Computed values

* V5Mo2 in #139, at 5 GPa: HSE03 computed band gap 0.00 eV
* TiW2CN2 in #156: PBEsol volume 10.0 Å3/atom